ScSI (space group Pmmn, no. 59) by r2SCAN+D4 → smallest energy separation to the next band among states near the valence band maximum 0.28 eV, smallest principal effective mass of holes 0.23 mₑ, maximum eigenvalue of the hole effective-mass tensor 1.48 mₑ, energy separation to the next band at the valence band maximum 0.35 eV, mean in-plane effective mass of holes mh* 0.38 mₑ
Ge₂Sb₂Te₅ (space group P3m1, no. 156) by r2SCAN+D4 → smallest energy separation to the next band among states near the valence band maximum 0.64 eV, smallest principal effective mass of holes 0.11 mₑ, maximum eigenvalue of the hole effective-mass tensor 3.43 mₑ, energy separation to the next band at the valence band maximum 0.99 eV, conduction-band complexity factor 16.6
AgI (space group Pc, no. 7) by r2SCAN+D4 → smallest energy separation to the next band among states near the valence band maximum 0.27 eV, smallest principal effective mass of holes 0.35 mₑ, energy separation to the next band at the valence band maximum 0.33 eV, mean in-plane effective mass of electrons me* 0.25 mₑ
HgCuSBr (space group Pmma, no. 51) by r2SCAN+D4 → smallest energy separation to the next band among states near the valence band maximum 0.00 eV, smallest principal effective mass of holes 0.42 mₑ, maximum eigenvalue of the hole effective-mass tensor 12.8 mₑ, energy separation to the next band at the valence band maximum 0.10 eV
2H-CdI2 (space group P-3m1) by r2SCAN+D4 → smallest energy separation to the next band among states near the valence band maximum 0.00 eV, smallest principal effective mass of holes 0.72 mₑ, maximum eigenvalue of the hole effective-mass tensor 2.93 mₑ, energy separation to the next band at the valence band maximum 0.27 eV, mean in-plane effective mass of electrons me* 0.44 mₑ
BiI₂Br (space group Pnma, no. 62) by r2SCAN+D4 → smallest energy separation to the next band among states near the valence band maximum 0.00 eV, smallest principal effective mass of holes 0.64 mₑ, maximum eigenvalue of the hole effective-mass tensor 32.42 mₑ, energy separation to the next band at the valence band maximum 0.06 eV, electron DOS effective mass m*_DOS (limited) 1.19 mₑ
GaZnSe₂ (space group P3m1, no. 156) by r2SCAN+D4 → smallest energy separation to the next band among states near the valence band maximum 0.38 eV, smallest principal effective mass of holes 0.21 mₑ, maximum eigenvalue of the hole effective-mass tensor 2.08 mₑ, energy separation to the next band at the valence band maximum 0.48 eV, splitting between the spin-up and spin-down conduction band minima 0.00 eV, abs(Ev↑ − Ev↓) 0.00 eV
BiCdO2Br (space group Cmcm) by r2SCAN+D4 → smallest energy separation to the next band among states near the valence band maximum 0.11 eV, smallest principal effective mass of holes 0.67 mₑ, energy separation to the next band at the valence band maximum 0.28 eV